First-principles data

Compound & Case & Method & Remark & ¹⁷⁷Hf isotropic hyperfine parameter a_iso [MHz] & ¹⁷⁷Hf anisotropic hyperfine parameter b (A∥ = a + 2b) [MHz] \\
\hline
m-HfO2 & scandium incorporated on the hafnium sublattice complexed with magnesium incorporated on the hafnium sublattice, charge 0, spin 1/2, about C1 symmetry, nucleus: Hf with 7 O at 2.05 to 2.31 Å, 3.12 Å from the atom with the most spin & DD-PBE0 on HSE06 geometries & the isotropic part lacks core polarization & -7.42 & 0.31 \\